Calculated properties

molybdenum (Mo) (Im-3m, #229), free-standing 0.73 nm thick (111) film, 8 atomic layers, 300 K, current along [1-21]; PBEsol + non-self-consistent spin-orbit coupling on rescaled r²SCAN geometries (remark: not checked against measurements); ballistic conductance normalised to width 6.98 G₀/nm; ballistic conductance per unit cross-sectional area 0.748 ×10¹⁵ S/m²; conductance per unit cross section relative to bulk in the ballistic limit 0.591; conductivity normalised by its bulk value at the same constant τ 0.232
MoP (P-6m2), free-standing 0.84 nm thick (10-10) film, 6 atomic layers, unlike faces with the top one P-terminated, 300 K, current along [0001]; RPBE on rescaled r²SCAN geometries (remark: not checked against measurements); ballistic conductance per width G/W at -0.2 eV relative to the Fermi level 8.24 G₀/nm; ballistic conductance per width G/W at -0.1 eV relative to the Fermi level 9.50 G₀/nm; ballistic conductance per width G/W at +0.1 eV relative to the Fermi level 6.90 G₀/nm; ballistic conductance per width G/W at +0.2 eV relative to the Fermi level 5.55 G₀/nm
rhodium (Rh) (Fm-3m, #225), free-standing 1.21 nm thick (110) film, 9 atomic layers, with 9.8 O atoms/nm² adsorbed in an ordered layer on the top face, 300 K, current along [001]; RPBE on rescaled r²SCAN geometries (remark: not checked against measurements; functionals differ widely on its moments); ballistic conductance normalised to width 18.9 G₀/nm; ballistic conductance per unit cross-sectional area 1.19 ×10¹⁵ S/m²; conductance per unit cross section relative to bulk in the ballistic limit 0.513; conductivity normalised by its bulk value at the same constant τ 0.238; ballistic conductance relative to the clean film along the same crystal direction 0.752
rhodium aluminide (RhAl) (Pm-3m, #221), free-standing 1.89 nm thick (110) film, 9 atomic layers, 300 K, current along [001]; RPBE on rescaled r²SCAN geometries (remark: not checked against measurements); ballistic conductance per width G/W at -0.2 eV relative to the Fermi level 11.7 G₀/nm; ballistic conductance per width G/W at -0.1 eV relative to the Fermi level 12.5 G₀/nm; ballistic conductance per width G/W at +0.1 eV relative to the Fermi level 13.5 G₀/nm; ballistic conductance per width G/W at +0.2 eV relative to the Fermi level 14.1 G₀/nm
NiAl (Pm-3m), free-standing 0.72 nm thick (100) film, 5 atomic layers, both faces Al-terminated, with 6.1 F atoms/nm² adsorbed in an ordered layer on the top face, 300 K, current along [010]; r2SCAN meta-GGA (remark: not checked against measurements); ballistic conductance normalised to width 7.03 G₀/nm; ballistic conductance per unit cross-sectional area 0.762 ×10¹⁵ S/m²; conductance per unit cross section relative to bulk in the ballistic limit 0.771; conductivity normalised by its bulk value at the same constant τ 0.857
copper (Cu) (Fm-3m, #225), free-standing 0.62 nm thick (111) film, 3 atomic layers, with 9 O atoms/nm² adsorbed in an ordered layer on the top face, 300 K, current along [10-1]; r2SCAN meta-GGA (remark: not checked against measurements; magnetic here, unlike the bulk, perhaps spuriously; functionals differ widely on its moments); ballistic conductance normalised to width 5.34 G₀/nm; ballistic conductance per unit cross-sectional area 0.669 ×10¹⁵ S/m²; conductance per unit cross section relative to bulk in the ballistic limit 0.569; conductivity normalised by its bulk value at the same constant τ 0.336; majority-spin fraction of the ballistic conductance 54 %; ballistic conductance relative to the clean film along the same crystal direction 0.513
Ir (Fm-3m), free-standing 1.11 nm thick (111) film, 5 atomic layers, 300 K, current along [10-1]; PBEsol + non-self-consistent spin-orbit coupling on rescaled r²SCAN geometries (remark: not checked against measurements); ballistic conductance per width G/W at -0.2 eV relative to the Fermi level 25.4 G₀/nm; ballistic conductance per width G/W at -0.1 eV relative to the Fermi level 26.2 G₀/nm; ballistic conductance per width G/W at +0.1 eV relative to the Fermi level 24.0 G₀/nm; ballistic conductance per width G/W at +0.2 eV relative to the Fermi level 23.3 G₀/nm
platinum (Pt) (Fm-3m, #225), free-standing 1.36 nm thick (111) film, 6 atomic layers, 300 K, current along [1-21]; RPBE on rescaled PBEsol geometries (remark: not checked against measurements); ballistic conductance per width G/W at -0.2 eV relative to the Fermi level 32.3 G₀/nm; ballistic conductance per width G/W at -0.1 eV relative to the Fermi level 32.6 G₀/nm; ballistic conductance per width G/W at +0.1 eV relative to the Fermi level 26.0 G₀/nm; ballistic conductance per width G/W at +0.2 eV relative to the Fermi level 21.2 G₀/nm
molybdenum disilicide (MoSi2) (I4/mmm, #139), free-standing 0.78 nm thick (001) film, 6 atomic layers, both faces Si-terminated and cut 1.29 Å above the next Mo layer, with 9.7 F atoms/nm² adsorbed in an ordered layer on the top face, 300 K, current along [110]; RPBE on rescaled r²SCAN geometries (remark: not checked against measurements); ballistic conductance per width G/W at -0.2 eV relative to the Fermi level 4.64 G₀/nm; ballistic conductance per width G/W at -0.1 eV relative to the Fermi level 4.82 G₀/nm; ballistic conductance per width G/W at +0.1 eV relative to the Fermi level 7.37 G₀/nm; ballistic conductance per width G/W at +0.2 eV relative to the Fermi level 5.49 G₀/nm
ruthenium (Ru) (P63/mmc, #194), free-standing 0.7 nm thick (10-10) film, 6 atomic layers, both faces Ru-terminated and cut 0.78 Å above the next layer, with 8.7 O atoms/nm² adsorbed in an ordered layer on the top face, 300 K, current along [1-210]; RPBE on rescaled r²SCAN geometries (remark: not checked against measurements; functionals differ widely on its moments); ballistic conductance normalised to width 12.5 G₀/nm; ballistic conductance per unit cross-sectional area 1.36 ×10¹⁵ S/m²; conductance per unit cross section relative to bulk in the ballistic limit 0.951; conductivity normalised by its bulk value at the same constant τ 0.602; majority-spin fraction of the ballistic conductance 50 %; ballistic conductance relative to the clean film along the same crystal direction 0.783
TiN (Fm-3m), free-standing 0.75 nm thick (110) film, 5 atomic layers, 300 K, current along [1-10]; r2SCAN meta-GGA (remark: not checked against measurements); ballistic conductance normalised to width 8.42 G₀/nm; ballistic conductance per unit cross-sectional area 0.871 ×10¹⁵ S/m²; conductance per unit cross section relative to bulk in the ballistic limit 0.693; conductivity normalised by its bulk value at the same constant τ 0.458
osmium (Os) (P63/mmc, #194), free-standing 0.69 nm thick (11-20) film, 5 atomic layers, 300 K, current along [1-100]; RPBE on rescaled r²SCAN geometries (remark: not checked against measurements); ballistic conductance normalised to width 8.54 G₀/nm; ballistic conductance per unit cross-sectional area 0.958 ×10¹⁵ S/m²; conductance per unit cross section relative to bulk in the ballistic limit 0.857; conductivity normalised by its bulk value at the same constant τ 0.337
tantalum (Ta) (Im-3m, #229), free-standing 0.47 nm thick (110) film, 2 atomic layers, 300 K, current along [1-1-1]; PBEsol on rescaled r²SCAN geometries (remark: not checked against measurements); ballistic conductance normalised to width 10.5 G₀/nm; ballistic conductance per unit cross-sectional area 1.76 ×10¹⁵ S/m²; conductance per unit cross section relative to bulk in the ballistic limit 0.977; conductivity normalised by its bulk value at the same constant τ 0.853
Al (Fm-3m), free-standing 0.92 nm thick (111) film, 4 atomic layers, 300 K, current along [1-21]; PBEsol on rescaled r²SCAN geometries (remark: not checked against measurements); ballistic conductance per width G/W at -0.2 eV relative to the Fermi level 15.6 G₀/nm; ballistic conductance per width G/W at -0.1 eV relative to the Fermi level 16.2 G₀/nm; ballistic conductance per width G/W at +0.1 eV relative to the Fermi level 16.7 G₀/nm; ballistic conductance per width G/W at +0.2 eV relative to the Fermi level 17.1 G₀/nm
Al3Sc (Pm-3m), free-standing 0.94 nm thick (111) film, 4 atomic layers, 300 K, current along [10-1]; r2SCAN meta-GGA (remark: not checked against measurements); ballistic conductance per width G/W at -0.2 eV relative to the Fermi level 4.51 G₀/nm; ballistic conductance per width G/W at -0.1 eV relative to the Fermi level 5.47 G₀/nm; ballistic conductance per width G/W at +0.1 eV relative to the Fermi level 5.60 G₀/nm; ballistic conductance per width G/W at +0.2 eV relative to the Fermi level 4.84 G₀/nm
nickel disilicide (NiSi2) (Fm-3m, #225), free-standing 0.62 nm thick (111) film, 6 atomic layers, both faces Si-terminated and cut 0.78 Å above the next Ni layer, with 8 H atoms/nm² adsorbed in an ordered layer on the top face, 300 K, current along [10-1]; PBEsol on rescaled r²SCAN geometries (remark: not checked against measurements); ballistic conductance per width G/W at -0.2 eV relative to the Fermi level 6.39 G₀/nm; ballistic conductance per width G/W at -0.1 eV relative to the Fermi level 6.09 G₀/nm; ballistic conductance per width G/W at +0.1 eV relative to the Fermi level 3.57 G₀/nm; ballistic conductance per width G/W at +0.2 eV relative to the Fermi level 3.09 G₀/nm